When WMo3S8 [Imm2] is calculated with GFN1-xTB (tight binding) (remark: doubtful: it relaxed to a cell whose proportions differ from the given one's by over 8%), the electron effective mass is 0.83 m_e.
We ran PW91 on tetragonal Ga2YLuO6 [P4/mmm] and found that its electron effective mass is 0.50 m_e.
When trigonal InKBr2 [P-3m1] is calculated with r2SCAN, the electron effective mass is 0.41 m_e.
When monoclinic Sn3GeSi2N8 [Pm] is calculated with PBEsol, the electron effective mass is 0.25 m_e.
When tetragonal CsBrF [I4/mmm] (ε_biax = +1.5% in the (001) plane) is calculated with PBE, the electron effective mass is 1.58 m_e.
When rhombohedral Cr4S3Se3 [R3] is calculated with PBEsol (remark: doubtful: the gap is so narrow that the bands may be inverted), the electron effective mass is 0.28 m_e.
We ran PBE on tetragonal InScN2 [P4/mmm] (remark: doubtful) and found that its electron effective mass is 0.33 m_e.
When tetragonal Zn4GeSiO8 [I-4] (strained +2.4% in shear between [001] and [100]) is calculated with PBEsol, the electron effective mass is 0.29 m_e.
When Cd3Zn3SSe5 [P3m1] is calculated with LAK, the electron effective mass is 0.15 m_e.
We ran LDA on Ge11Si3 [Cm] and found that its electron effective mass is 0.13 m_e.
We ran LDA on orthorhombic Sb4Se3Te3 [Pmn2_1] (ε_biax = +1% in the (010) plane) (remark: doubtful: the gap is so narrow that the bands may be inverted) and found that its electron effective mass is 0.16 m_e.
When monoclinic cadmium metastannate [C2/m] (ε_biax = -0.8% in the (100) plane) is calculated with PBEsol, the electron effective mass is 0.19 m_e.
When monoclinic GeSi5N8 [Pm] (strained +2.25% in shear between [001] and [010]) is calculated with GFN1-xTB (tight binding), the electron effective mass is 0.89 m_e.
We ran GLLB-SC on matlockite (PbFCl) (ε_biax = +1.5% in the (001) plane) and found that its electron effective mass is 0.51 m_e.
When trigonal Ta2Mg4Se9 [P-3c1] is calculated with r2SCAN, the electron effective mass is 0.37 m_e.
We ran PBEsol on trigonal Ge3Si3N8 [P31c] (ε_biax = +1% in the (0001) plane) and found that its electron effective mass is 0.36 m_e.
When tetragonal SnCaCl4 [P4/nmm] is calculated with LDA, the electron effective mass is 0.60 m_e.
When monoclinic HfMg4SiO8 [C2/m] (+2% uniaxial strain parallel to [010]) is calculated with PBE, the electron effective mass is 0.41 m_e.
We ran r2SCAN on monoclinic NbYCd2O6 [Cc] (at the lattice parameters of Mg2YNbO6) and found that its electron effective mass is 1.07 m_e.
We ran r2SCAN on rhombohedral Ti2BiLiO6 [R3] (+2% biaxial strain parallel to (0001), zero out-of-plane strain) (remark: doubtful) and found that its electron effective mass is 1.87 m_e.
We ran PBE on cubic hafnium(IV) silicate [F-43m] (+2% biaxial strain parallel to (111), zero out-of-plane strain) and found that its electron effective mass is 0.65 m_e.
When trigonal MnH2O2 [P-3m1] (at the lattice parameters of MgH2O2) is calculated with revTPSS, the electron effective mass is 0.38 m_e.
We ran r2SCAN+D3(BJ) on Mg2GeSiO6 [R3] (-2.4% biaxial strain in the (0001) plane) and found that its electron effective mass is 0.44 m_e.
As measured, SiO2 (amorphous) has an electron mass of 0.5 m_e (film, tunnelling effective mass, thermally grown thin oxide, Fowler-Nordheim tunnelling). When high quartz (silicon(IV) oxide) (ε_biax = -1.2% in the (0001) plane) is calculated with LDA, the electron effective mass is 0.72 m_e.
We ran rev-vdW-DF2 on rhombohedral NbTaK2O6 [R3m] (ε_biax = -0.75% in the (0001) plane) and found that its electron effective mass is 0.46 m_e.
When rhombohedral SnZn2GeO6 [R3] (+1.5% biaxial strain parallel to (10-10), zero out-of-plane strain) is calculated with PBEsol, the electron effective mass is 0.19 m_e.
When a sheet of B2PN (+1.6% uniaxial strain along a shortest lattice vector, other dimensions held) is calculated with LAK (remark: doubtful: the differences between the cells may be largely numerical noise or rounding), the electron effective mass is 0.59 m_e.
We ran r2SCAN+D3(BJ)-ATM on SrCaTi2O6 [I-42m] (-3.6% biaxial strain in the (001) plane) (remark: doubtful) and found that its electron effective mass is 0.97 m_e.
We ran PBEsol on hexagonal BiTeF [P6_3mc] and found that its electron effective mass is 0.26 m_e.
We ran PBE on orthorhombic Al5PAs2Sb2 [Imm2] (at the lattice parameters of Ga5PAs2Sb2) and found that its electron effective mass is 0.36 m_e.
We ran PBEsol on tetragonal TiZrSr2O6 [P4mm] (under 2 GPa) and found that its electron effective mass is 0.62 m_e.
When monoclinic caesium hydrogen sulphate (-1.5% biaxial strain parallel to (100), zero out-of-plane strain) is calculated with PBE+D3(BJ), the electron effective mass is 0.48 m_e.